Ag<sub>13</sub>Ga<sub>5</sub> (20-3) (space group Pm) was studied in r2SCAN, where its surface energy γ equals 0.92 J m-2.
Ni<sub>3</sub>IrSi<sub>8</sub> (221) (space group Pm-3m) (spin-paired calculation) was studied in RPBE, where its surface energy γ equals 1.06 J m-2.
Within r2SCAN, Li<sub>5</sub>ICl<sub>4</sub> (10-14) (space group R-3m) is found to have a surface energy γ of 0.14 J m-2.
The (112) surface of Ag5Cd3 (space group C2/m) was studied in r2SCAN+rVV10, where its surface energy γ equals 1.05 J m-2.
Within r2SCAN+rVV10, Ti<sub>4</sub>SnC<sub>3</sub> (10-12) (space group P6<sub>3</sub>/mmc) is found to have a surface energy γ of 2.31 J m-2.
Ti<sub>4</sub>CN<sub>3</sub> (01-18) (space group R-3m) was studied in r2SCAN, where its surface energy γ equals 1.57 J m-2.
Ta<sub>2</sub>Ni<sub>5</sub> (101) (space group Ibam) (spin-paired calculation) was studied in r2SCAN, where its surface energy γ equals 2.52 J m-2.
NiHf<sub>15</sub>O<sub>32</sub> (1-31) (space group P1) (spin-paired calculation) was studied in r2SCAN (remark: may be polar), where its surface energy γ equals 1.48 J m-2.
Within r2SCAN+rVV10, the (01-2) surface of TeSe3O (space group P1) (remark: may be polar) is found to have a surface energy γ of 0.37 J m-2.
The (112) surface of ScTi2O5 (space group C2/c) was studied in r2SCAN, where its surface energy γ equals 1.32 J m-2.
Ga<sub>4</sub>SiS<sub>4</sub> (201) (space group Pa-3) was studied in r2SCAN, where its surface energy γ equals 0.73 J m-2.
Within PBEsol, Zr<sub>6</sub>Cu<sub>7</sub>Zn<sub>16</sub> (110) (space group Fm-3m) is found to have a surface energy γ of 1.72 J m-2.